Calculated properties

YNiGe2 [Cmcm], (100) surface, 4.0 Å film / r2SCAN+rVV10 / WF: 4.08 eV
ScHfN2 [P63/mmc], O-on-N substitution, 1 in 16 / DFT (PBEsol) / substitutional energy: -1.71 eV
2H delafossite silver aluminium oxide, Re-on-Al substitution, 1 in 8 / DFT (PBEsol) / substitutional energy: 6.77 eV
HfZr2Co3(10-10) surface [P-3m1], 3.8 Å film / hybrid DFT (HSE06) / D(E) averaged from about 0.2 eV below to about 0.2 eV above EF: 0.379 states/eV per atom / spin polarisation in the vicinity of the Fermi level: 50.17 % / maximum local spin moment: 1.632 Bohr magnetons
Zr2GeSiO8 [C2] / DFT (PBEsol) (remark: doubtful) / direction-averaged hole mass mh (harmonic mean): 2.824 mₑ
Ga2Al3As4Sb [Imm2] / r2SCAN+SOC / direction-averaged hole mass mh (harmonic mean): 0.190 mₑ
Sr3Ga4 [Immm] / DFT (PBEsol) / lowest zone-center optical phonon frequency (negative if imaginary): 55.97 cm-1
Zr2CoGa [P21/m] / r2SCAN+rVV10 / D(E) averaged from about 0.2 eV below to about 0.2 eV above EF: 0.696 states/eV per atom
TaMoS3Se [Pmc21], isolated sheet, 1 layer / HSE06+D3(BJ) (remark: doubtful: it includes the strain energy of another functional's geometry) / formation energy from the elements: -0.92 eV/atom
Hf2V3Rh [R-3m], Zr substituting for Hf, 1 in 8 / DFT (r2SCAN) / unit-cell parameter a: 5.136 angstrom / c-axis length: 12.73 angstrom / ⟨d⟩ from the doped site to its 16 NNs: 3.063 angstrom / ΔV/V (per-atom volumes): 0.280 %
BaPt3 [R-3m], La substituting for Ba, 1 in 8 / DFT (r2SCAN) / unit-cell parameter a: 4.582 angstrom / c-axis length: 16.08 angstrom / ⟨d⟩ from the doped site to its 2 NNs: 2.779 angstrom / ΔV/V (per-atom volumes): -1.089 %
LiScPdGe [F-43m] / hybrid DFT (HSE06) / calculated max. energy gap near EF: 0.795 eV / calculated highest occupied to lowest unoccupied eigenvalue gap: 0.795 eV
PtV2S6 [C2/m], isolated sheet, 2 layers / HSE06+D3(BJ) / calculated energy gap: 0.00 eV
TlGaO2(010) surface [Ima2], 12.0 Å film / HISS / VBM depth below vacuum: 5.56 eV
In5GaP5As [Pmm2], neutral In monovacancy (site 5 of 5), 24-atom cell, from the pure elements / r2SCAN+rVV10 (remark: doubtful: it includes the strain energy of another functional's geometry) / defect formation energy: 4.00 eV
MgHfZn11 [P-1], Ga-on-Zn substitution (next to 10 Zn), 1 in 22 / hybrid DFT (HSE06) / D(E) averaged from about 0.4 eV below to about 0.4 eV above EF: 0.201 states/eV per atom
Nb6PtGa(100) surface [I4/mmm], 11.9 Å film / DFT (PBEsol) / surface energy: 2.21 J m-2
FeVO4 [Imma], neutral V vacancy, 24-atom cell, from the pure elements / DFT (r2SCAN) (remark: doubtful) / defect formation energy: 11.64 eV
TiPdIn [P63/mmc], (10-10) surface, 12.0 Å film / hybrid DFT (HSE06) / D(E) averaged from about 0.2 eV below to about 0.2 eV above EF: 0.644 states/eV per atom
IrIn2 [Fm-3m] / hybrid DFT (HSE06) / D(E) averaged from about 0.4 eV below to about 0.4 eV above EF: 0.379 states/eV per atom
Nb4InSiC2 [P-6m2], neutral Nb monovacancy (site 2 of 2), 32-atom cell, from the pure elements / DFT (r2SCAN) / defect formation energy: 3.25 eV
CaPd6In6 [Immm] / DFT (PBEsol) / D(E) averaged from about 0.4 eV below to about 0.4 eV above EF: 0.493 states/eV per atom / GH: 41.41 GPa / Young's modulus (Voigt–Reuss–Hill average): 111.0 GPa / ν_VRH: 0.340
WMo [P4/nmm] / HSE12s / D(E) averaged from about 0.2 eV below to about 0.2 eV above EF: 0.397 states/eV per atom
Pt4Ag [R-3m], neutral Pt vacancy (next to 12 Pt), 35-atom cell, Ag-rich / PET-OMat-S (machine-learned potential) / defect formation energy: 0.59 eV